We ran ωB97M-V//ωB97X-D3(BJ) on gaseous PbOF⁻ (anion of: fluorooxolead) and found that its multiplicity of the most stable spin state is 1. When H2O on Mo(110) with one threefold-hollow O per two surface Mo atoms in a (2×1) arrangement (coverage 0.89 per nm², intact) is calculated with r²SCAN+rVV10, the shortest interfacial O-Mo bond, adsorbate O to substrate Mo is 2.32 angstrom and the largest change in d(O–H) from the free to the adsorbed molecule is 0.012 angstrom.